{"compound": "Mg5 S4 Se1", "space_group": "R-3m", "system": "ion: Sb3+", "method": "r2SCAN with spin-orbit coupling, ΔSCF", "ΔE_Stokes(Sb³⁺) [eV]": 0.67}